DFT results

LDA run on TiNb (P3m1) finished: DOS near EF (about ±0.2 eV) = 1.427 states/eV per atom
PBEsol run on cubic potassium hexafluoromanganate(IV) (Fm3̄m), at the lattice parameters of Rb₂MnF₆ finished: largest atomic spin magnetic moment = 2.701 μ_B
PET-OMAD-S (machine-learned potential) run on trigonal YScAlN₃ (P3m1) finished: c44 = 115.5 GPa, Hill-averaged Poisson ratio = 0.252, longitudinal wave velocity of the polycrystalline aggregate = 8.380 km s⁻¹, aggregate shear-wave velocity VS = 4.826 km s⁻¹, Debye temperature from elastic constants = 712.9 K
PBE run on hexagonal Nb₅N₆ (P6₃/mcm), -2.4% (101̄0) biaxial strain, out-of-plane dimension fixed finished: DOS near EF (about ±0.4 eV) = 0.279 states/eV per atom, mean in-plane stress σ∥ (positive = tensile) = -17.55 GPa
LDA run on cubic LiAg₇ (Fm3̄m), +3% shear deformation between [001] and [110] (remark: doubtful: the k-mesh, or the interpolation on it, may be too coarse) finished: DOS near EF (about ±0.2 eV) = 0.287 states/eV per atom
rev-vdW-DF2 run on trigonal PbGe₂C (P3m1), pressure: 6 GPa finished: DOS near EF (about ±0.2 eV) = 0.442 states/eV per atom, mean Fermi velocity ⟨vF⟩ = 7.467 10⁵ m/s
PBE run on rhombohedral lead metaniobate (R3), (0001) in-plane biaxial strain of -1% finished: εzz (z normal to the (0001) plane) = 0.168 %
r2SCAN run on hexagonal ZrWN₂ (P6̄), (0001) in-plane biaxial strain of -2% finished: mean atomic volume = 11.4 Å³ per atom
r2SCAN run on Co (Im-3m) finished: net spin moment = 1.93 μB/atom; vs lab value: saturation moment per atom = 1.41 μB (bcc)
PET-OMAD-S (machine-learned potential) run on orthorhombic HfPtGe₂ (Pmn2₁), (001) in-plane biaxial strain of -2% finished: mean atomic volume = 17.3 Å³ per atom
PBE run on tetragonal SrY₂Si₂ (P4mm), under uniaxial strain of +2% in the [001] direction finished: mean atomic volume = 37.0 Å³ per atom
PBE run on tetragonal ordered Cu₂Sb₀.₅As₀.₅ (P4mm), (001) in-plane biaxial strain of +2.25% (remark: doubtful) finished: εzz (z normal to the (001) plane) = -1.994 %
PBE+D3(BJ) run on antimony selenide, sheet finished: electron affinity χ = 4.88 eV
PBE run on Mg3Zn5SSe7 (Pm), +1.5% biaxial strain in the (010) plane finished: mean atomic volume = 24.8 Å³ per atom
PET-MAD-S 1.6 (machine-learned potential) run on Ba2PbTi3O9 (P4/mmm), at 5 GPa finished: mean atomic volume = 12.2 Å³ per atom
LDA run on orthorhombic Zn₃PSb (Pmm2), (001) in-plane biaxial strain of -1.2% finished: DOS near EF (about ±0.2 eV) = 0.172 states/eV per atom, mean in-plane stress σ∥ (positive = tensile) = -1.294 GPa